Relaxed structures from a DFT study of Sb on B's site in Al7BN8 (Cm)

They can include metastable forms and reference structures, such as a clean host or a free molecule. Learned potentials proposed many of the starting structures, and made any amorphous part.

A periodic cell (Al42B5N48Sb, charge -1, atomic moments summing to 0.5 μB), relaxed in r2SCAN with forces of up to 0.19 eV/Å left:
96
Lattice="9.7657 0 0.0055 4.8829 -9.1373 0.0027 -0.0177 0 -10.5579" pbc="T T T"
Al 4.994 -6.073 -10.551
N 12.892 -6.1 -10.539
Al 9.878 -3.073 -10.549
N 8.011 -3.049 -10.542
Al 7.369 -7.592 -9.75
N 5.474 -7.626 -9.65
N 10.405 -7.602 -9.693
Al 12.252 -7.6 -9.692
Al 2.489 -1.561 -9.749
N 5.533 -1.54 -9.702
Al 7.376 -1.546 -9.697
Al 2.48 -4.626 -9.639
N 10.362 -4.609 -9.625
N 5.475 -4.535 -9.626
Al 7.36 -4.519 -9.633
N 10.356 -1.52 -9.648
N 8.102 -7.26 -8.073
N 3.257 -1.953 -8.106
Al 4.803 -7.556 -7.906
Al 9.937 -7.549 -7.902
Al 4.927 -4.585 -7.856
Al 9.818 -4.557 -7.855
Al 5.066 -1.611 -7.911
Al 9.689 -1.583 -7.902
N 12.685 -7.494 -7.817
N 3.022 -4.812 -7.789
N 7.913 -4.353 -7.785
N 7.806 -1.657 -7.82
Sb 2.49 -0.023 -7.187
N 5.213 -9.133 -7.045
N 5.538 -6.115 -7.017
N 10.602 -6.056 -6.991
B 12.206 -6.098 -7.008
Al 7.382 -5.972 -6.995
Al 2.505 -3.186 -7.002
N 5.732 -3.097 -6.99
B 7.328 -3.061 -7.002
N 10.425 -3.026 -7.014
N 5.424 -0.009 -6.967
Al 7.342 -0.008 -6.962
N 12.778 -6.102 -5.401
N 7.898 -3.049 -5.404
Al 4.897 -6.104 -5.286
N 8.007 -6.105 -5.258
Al 9.894 -6.09 -5.254
Al 5.014 -3.058 -5.256
N 3.128 -3.045 -5.263
Al 9.783 -3.042 -5.283
Al 0.03 -0.003 -5.22
N 7.935 -0.006 -5.215
Al 4.926 -0.006 -5.11
N 5.497 -7.6 -4.359
Al 2.509 -4.563 -4.373
N 5.51 -4.609 -4.368
Al 7.391 -4.587 -4.368
N 10.392 -4.538 -4.367
N 10.381 -1.545 -4.358
N 3.263 -0.003 -4.39
N 10.447 -7.572 -4.335
Al 12.279 -7.621 -4.339
N 5.565 -1.575 -4.337
Al 7.398 -1.528 -4.341
Al 7.385 -7.532 -4.211
Al 2.505 -1.615 -4.219
Al 4.973 -7.62 -2.568
Al 9.81 -7.596 -2.593
Al 4.958 -4.562 -2.589
Al 9.84 -4.584 -2.587
Al 4.927 -1.551 -2.595
Al 9.858 -1.526 -2.566
N 12.828 -7.755 -2.505
N 7.93 -4.648 -2.543
N 3.05 -4.504 -2.549
N 7.948 -1.395 -2.507
N 7.906 -7.337 -2.407
N 3.023 -1.811 -2.416
Al 2.559 -0.007 -1.814
N 5.709 -0.003 -1.77
N 5.697 -6.071 -1.734
N 10.432 -6.09 -1.716
Al 12.27 -6.11 -1.708
B 7.358 -6.05 -1.692
B 2.477 -3.1 -1.696
N 5.549 -3.056 -1.717
N 10.578 -3.075 -1.733
Al 7.386 -3.038 -1.709
N 0.704 -0.004 -1.742
B 7.359 -0.004 -1.743
N 7.857 -6.02 -0.153
N 2.971 -3.129 -0.169
N 7.905 -0.003 -0.145
Al 9.756 -6.094 -0.007
Al 4.87 -3.048 -0.008
Al 0.037 -0.004 -0.024
N 3.147 -0.007 -0.031
Al 5.021 -0.005 -0.017

A periodic cell (Al42B5N48Sb, charge -1, atomic moments summing to 0.5 μB), relaxed in r2SCAN with forces of up to 0.38 eV/Å left:
96
Lattice="9.7657 0 0.0055 4.8829 -9.1373 0.0027 -0.0177 0 -10.5579" pbc="T T T"
Al 4.853 -3.046 -10.553
Al 4.999 -6.068 -10.545
Al 9.734 -6.095 -10.549
N 12.898 -6.086 -10.531
N 8.014 -3.053 -10.534
Al 9.881 -3.07 -10.539
Al 7.37 -7.581 -9.724
N 10.424 -7.6 -9.696
Al 12.265 -7.593 -9.687
Al 2.487 -1.555 -9.725
N 5.534 -1.539 -9.696
Al 7.377 -1.548 -9.689
N 5.47 -7.619 -9.637
Al 2.481 -4.613 -9.628
N 10.36 -4.606 -9.614
N 5.478 -4.534 -9.617
Al 7.366 -4.529 -9.625
N 10.353 -1.518 -9.633
N 8.159 -7.122 -8.117
N 3.26 -1.981 -8.097
Al 4.812 -7.558 -7.884
Al 9.948 -7.522 -7.908
Al 5.062 -1.609 -7.907
Al 9.693 -1.582 -7.881
N 12.693 -7.492 -7.81
N 3.025 -4.816 -7.778
Al 4.925 -4.576 -7.845
Al 9.805 -4.566 -7.842
N 7.904 -4.316 -7.771
N 7.806 -1.645 -7.814
Sb 7.368 -9.13 -7.294
N 10.316 -9.135 -6.984
N 5.538 -6.108 -7.003
N 10.618 -6.051 -6.972
B 12.21 -6.094 -6.995
Al 7.382 -5.939 -6.991
Al 2.497 -3.195 -6.991
N 5.729 -3.086 -6.978
B 7.325 -3.043 -6.999
N 10.419 -3.033 -7
N 0.345 -0.002 -7.019
Al 7.35 0 -6.959
N 12.774 -6.102 -5.382
N 7.889 -3.035 -5.386
Al 4.893 -6.1 -5.274
N 8 -6.091 -5.252
N 3.118 -3.05 -5.253
Al 9.773 -3.04 -5.271
Al 9.886 -6.089 -5.245
Al 5.003 -3.051 -5.248
Al 0.026 -0.001 -5.204
N 7.925 -0.001 -5.205
Al 4.925 -0.001 -5.149
N 3.171 -0.004 -4.679
Al 2.502 -4.561 -4.365
N 5.505 -4.601 -4.359
Al 7.385 -4.578 -4.364
N 10.387 -4.538 -4.355
N 5.485 -7.594 -4.343
N 10.423 -7.583 -4.325
Al 12.267 -7.621 -4.33
N 5.54 -1.556 -4.328
Al 7.383 -1.519 -4.332
N 10.368 -1.545 -4.34
Al 7.376 -7.539 -4.24
Al 2.492 -1.603 -4.241
Al 4.959 -7.618 -2.558
Al 9.827 -7.584 -2.572
Al 4.954 -4.563 -2.583
Al 9.837 -4.575 -2.579
Al 4.944 -1.554 -2.574
Al 9.844 -1.521 -2.555
N 12.815 -7.747 -2.494
N 7.926 -4.659 -2.541
N 3.045 -4.481 -2.541
N 7.935 -1.394 -2.496
N 7.914 -7.389 -2.434
N 3.031 -1.752 -2.435
Al 2.531 -0.001 -1.752
N 5.708 0 -1.759
N 5.698 -6.076 -1.735
B 7.36 -6.062 -1.699
N 10.432 -6.077 -1.704
Al 12.27 -6.095 -1.694
B 2.477 -3.078 -1.698
N 5.549 -3.061 -1.708
N 10.582 -3.061 -1.728
Al 7.387 -3.046 -1.697
N 0.686 0 -1.723
B 7.353 -0.002 -1.729
N 7.852 -6.03 -0.177
N 2.971 -3.109 -0.173
N 7.904 -0.003 -0.137
Al 0.03 0 -0.002
N 3.152 0.001 -0.006
Al 5.029 0 -0.002
